Q: What does PET-MAD-S 1.6 (machine-learned potential) give for CdHgMg₃Se₅ in Imm2, no. 44?
A: The enthalpy of formation is -1.08 eV atom⁻¹.

Task: estimate the PBE result for NaLi2CuTiSe4 in P-42m (at 4 GPa).
Answer: change in cell volume -11.00 %

As measured, AgGaTe2 (I-42d) has a formation enthalpy of -140.2 kJ/mol.
Task: estimate the PET-OMat-S (machine-learned potential) result for silver gallium telluride (AgGaTe₂) in Ama2, no. 40.
Answer: enthalpy of formation -0.25 eV atom⁻¹

Task: estimate the PBEsol result for LiBiTi₂O₆ in Pmm2, no. 25 (uniaxial strain ε = +2.4% along [100]).
Answer: computed band-gap energy 2.67 eV

Task: estimate the optB86b-vdW result for ReNa2Cl6 in R-3 (on the lattice of ReAg2Cl6).
Answer: magnetic moment 0.33 μB per atom

Task: estimate the PET-MAD-S 1.6 (machine-learned potential) result for V3PdCu3Mg in P4mm.
Answer: enthalpy of formation 0.08 eV atom⁻¹

Task: estimate the MACE-MPA-0+D3(BJ) (machine-learned potential) result for Sc₂Y₂AlN₅ in C2/m, no. 12.
Answer: enthalpy of formation -1.73 eV atom⁻¹

Task: estimate the PW91 result for Sn₅SiGe₆ in P31m, no. 157 (+2% (0001) biaxial strain).
Answer: V/N 29.5 A^3/atom